Simulation summary

Task: estimate the PET-MAD-S 1.6 (machine-learned potential) result for Mg4RhCu3 [P4/mmm].
Answer: average volume per atom 14.9 Å3/atom

Task: estimate the r2SCAN result for Cd3SnSe2Te2 [Fmm2].
Answer: average volume per atom 27.0 Å3/atom

Task: estimate the TM result for Ag2MgSi2Sr [P-3m1, no. 164].
Answer: average volume per atom 20.2 Å3/atom

Q: What does SevenNet-l3i5 (machine-learned potential) give for Rb2LiYF6 [Fm-3m]?
A: The average volume per atom is 16.5 Å3/atom.